Ni(tmeda)Cl2 adsorbed on Al/Ni-terminated NiAl(110) precovered with 3.0 CH3CH(CH2)CH3 per nm², 1.64 nm² cell, tmeda: tetramethylethylenediamine
functional: rev-vdW-DF2
remark: this method missed its lab check on clean surfaces
adsorption energy (negative if bound): -1.24 eV
change in adsorption energy from the clean surface (positive if weaker): 0.37 eV

H2/Al3Sc(111) adsorption system (Al/Sc-terminated, 8.6 CH3/nm² preadsorbed), surface cell area 1.16 nm²
functional: rev-vdW-DF2
H-H bond length within the adsorbate: 0.75 Å

W(110) (clean surface), C atom (bonded to 3 H and Si; one of 3 alike) of intact adsorbed SiMe3(NEt2), at a coverage of 0.88/nm²
functional: r2SCAN on r2SCAN+rVV10 geometries
Bader charge of C (ground state): -0.75 e
Bader charge of C (with the core hole, counting its charge): -1.45 e
adsorbate's gain of Bader electrons with the core hole (which overstates the charge transfer): 0.40
range of the initial-state C 1s shifts over the like atoms (highest less lowest): 0.08 eV

amorphous Ga-Zn oxide (Ga:Zn = 1:1), Zn atom (neighbours O at 1.96, 2.00 and 2.02 Å; H at 1.65 Å; nearest metal Zn at 2.93 Å; 1.65 Å from the defect) at interstitial H (charge -1; as H on metal; nearest metals Zn at 1.7 Å, Zn at 1.7 Å, Zn at 3.2 Å, Ga at 3.3 Å and Ga at 3.3 Å)
functional: r2SCAN ΔSCF
remark: not checked against measurements; a learned potential made the glass; usually not the lowest form at this charge; without the cell's charged background, about 0.2 eV higher per unit of positive charge
core-level Zn 2p binding-energy shift (relative to its element's mean in the defect-free film): 0.11 eV

metallic silver [Fm-3m], free-standing 0.71 nm thick (111) film, thickness: 3 atomic layers, adsorbate: H (ordered, top side only), coverage: 6.9 atoms/nm²
functional: DFT-r2SCAN
remark: not checked against measurements; the adsorbed layer is unstable against desorbing as molecules
adsorption energy per H atom (against ½ H2, negative if bound, without zero-point energy): 0.13 eV

the reaction CH3CCH* → CH2CCH* + H* on Ir(100)
functional: optB88-vdW//rev-vdW-DF2
remark: not checked against measurements
reaction energy (each species adsorbed separately): -0.09 eV

bond scission in adsorbed CH3CH(CH)O yielding CH3CHCH* + O* on the Si/Ti-terminated (131) plane of the C54 polymorph of TiSi2 (Miller indices for a < b < c)
functional: r2SCAN+rVV10//rev-vdW-DF2
remark: not checked against measurements
reaction energy (each species adsorbed separately): -1.52 eV

4H-carborundum, (As_Si + N_i) complex, 4H polytype, charge +1, C1 symmetry, local vibrational mode: the 3rd highest of 4
functional: DFT-r2SCAN
remark: may lie within the host's longitudinal optical band
share of the mode's kinetic energy (on a C 1.35 Å from the defect's N): 0.68
share of the mode's kinetic energy (on the defect's N): 0.13
share of the mode's kinetic energy (on a nearby Si): 0.11
share of the mode's kinetic energy (on a nearby As): 0.02

elemental silicon, (Se_Si + Sn_Si) complex, global-minimum configuration found for each charge state
functional: DD-r2SCAN
transition level above valence band (+2/+1): 0.50 eV
pressure coefficient of the transition level's height above the valence band (+2/+1): -3 meV/GPa
pressure coefficient of the transition level's depth below the conduction band (+2/+1): -14 meV/GPa

amorphous 2:3:1 indium-gallium-zinc oxide, O atom (bonded to 2 In and 1 Ga; to 3 In without the defect; 2.18 Å from the defect) at an O vacancy (charge +2; the missing O was bonded to 1 In, 1 Ga and 1 Zn; nearest metals Zn at 1.7 Å, Ga at 1.9 Å, In at 2.3 Å, Ga at 3.5 Å and Ga at 3.8 Å)
functional: LAK on r2SCAN geometries
remark: such values missed their lab check; a learned potential made the glass
quadrupole coupling C_Q of ¹⁷O: 3.75 MHz

non-crystalline Ga-Zn oxide of metal composition Ga:Zn = 1:5, Zn atom (bonded to 5 O; 2.63 Å from the defect) at interstitial H (charge -1; as a hydroxyl; nearest metals Zn at 2.4 Å, Zn at 2.5 Å, Zn at 2.6 Å, Zn at 2.6 Å and Zn at 2.8 Å)
functional: HSE06 on r2SCAN geometries
remark: such values missed their lab check; a learned potential made the glass; it may ionize in a larger cell; metals trap two of the electrons, and in HSE06 such forms are almost never as stable as charge +1; includes a lasting rearrangement of the glass
quadrupole coupling C_Q of ⁶⁷Zn: 13.8 MHz

bare diamond(100), with symmetric dimers (2×1), surface C atom (bonded to 3 C, and to O of the adsorbate; 0.1 Å above the adsorbate-free surface's top heavy atom) beside reacted acetylacetone (enol) (split into C5H7O2 (on C) and H (on C)), at a coverage of 0.99/nm²
functional: r2SCAN ΔSCF on r2SCAN+rVV10 geometries
remark: other products may be lower
core-level C 1s binding energy (from the vacuum level of the adsorbate-free surface, calibrated to one measured line): 291.80 eV
core-level C 1s binding-energy shift (relative to the substrate's own line): 0.85 eV
initial-state part of the C 1s shift (relative to the substrate's own line): 0.78 eV
final-state (screening) part of the C 1s shift (relative to the substrate's own line): 0.07 eV

monoclinic (P21/c) HfO2 with Y on 12.5% of the cation sites, Ti on 6.25% of the cation sites and compensating vacancies on 3.12% of the O sites, stress-free, one quasi-random Hf26Y4Ti2O62 cell
functional: HSE06 on r2SCAN+rVV10 geometries
remark: not checked against measurements; the polar phase is strongly distorted
energy relative to the polar Pca21 phase: -47.1 meV per formula unit

monoclinic HfO2 [P21/c], Ti on Hf's site next to Y on Hf's site, charge 0, spin 1/2, about C1 symmetry, nucleus: O with 3 Hf at 2.05 to 2.13 Å, 2.72 Å from the atom with the most spin
functional: DFT-HSE06
remark: a lower, rearranged state exists
principal ¹⁷O hyperfine value (smallest in size): 0.05 MHz
principal ¹⁷O hyperfine value (middle in size): 0.21 MHz
principal ¹⁷O hyperfine value (largest in size): -13.6 MHz
core-polarization part of the isotropic ¹⁷O hyperfine coupling: 3.62 MHz

beta-gallium sesquioxide [C2/m], Au_Ga center, 6-coordinate Ga site, mean Ga–O bond length 2.00 Å, spin-only moments 1 μB (charge +1) and 0 μB (charge 0)
functional: DD-r2SCAN
mass-weighted displacement ΔQ between the charge states (+1/0): 2.42 amu^½ Å
largest displacement of an atom between the charge states (+1/0): 0.31 Å

[Mn(C10H12N2O8)(H2O)]²⁻ dianion in the aqueous phase, pentagonal bipyramidal, sextet, ligand bound by 2 amine N and 4 carboxyl O; ligand, in any protonation state: ethylenediaminetetraacetate
functional: B3LYP-D4/C-PCM with no outer waters
O-H bond length of the most positive H: 0.969 Å
zero-point energy: 682.1 kJ/mol
coordination number of Mn: 7